Computed values

According to r²SCAN on r²SCAN+rVV10 geometries, a surface O atom (bonded to C of the adsorbate; accepting an H bond from O; 0.6 Å above the adsorbate-free surface's top heavy atom) beside reacted CO (turned into CHO2 (with OH from the slab, on Ge)) on OH- and H-passivated Ge(100)-2×1 (one of each per dimer, OH lining one side of the row and H the other) (adsorbed at a surface density of 0.78 × 10¹⁴ per cm²) (remark: other products may be lower; less sure, as electrons probably drifted into a level that the hole pulls down) has a net Bader charge of the core-ionized oxygen atom, core-hole charge included of -0.70 e. At the r²SCAN+rVV10//rev-vdW-DF2 level, the reaction CH3CH(CH3)NCHCNC(CH3)CH3* → CH3CH(CH2)NCHCNC(CH3)CH3* + H* on Co/Si-terminated CoSi2(110) (remark: not checked against measurements) shows a ΔE of reaction with adsorbates at infinite separation of 0.03 eV.